Calculated properties

Task: estimate the r2SCAN+rVV10 result for a gain peak (mostly the antisymmetric C-H stretch of CH3 bonded to C) in the infrared difference spectrum (after less before, reacting groups only, field normal to the surface, 20 cm-1 line width) of the step Si-H* + Hf(NEtMe)4 → Si-Hf(NEtMe)3* + HNEtMe on Si(100)-(2×1)-H phase with all dimers doubly occupied as H–Si–Si–H (slab model with a cell area of 1.2 nm²) (remark: not checked against measurements; this method's intensities are noisy on Si and Ge, and weak ones by twofold or more; the product may have lower forms).
Answer: height-matched single-line IR intensity gained per simulation cell 24 km/mol

Q: What does r2SCAN+rVV10 give for a gain peak (mostly the C-H stretch of CH3 bonded to N) in the infrared difference spectrum (after less before, reacting groups only, field normal to the surface, 20 cm-1 line width) of the step O-H* + SiMe2(NMe2)2 → O-SiMe(NMe2)2* + CH4 on amorphous SiO2 with 4.1 OH/nm² (slab model with a cell area of 1.5 nm²) (remark: not checked against measurements; one small patch, and a learned potential made the glass; the product may have lower forms)?
A: The height-matched single-line IR intensity gained per simulation cell is 24 km/mol.